We ran DFT-r2SCAN on Ga at the Σ5 (001) twist grain boundary in fcc Cu (substituting on the most compressed Cu site, one solute atom per 0.64 nm²) (remark: this method missed its lab check) and found that its solute segregation energy, referenced to a substitutional site in bulk Cu (negative values favour segregation) is 0.04 eV.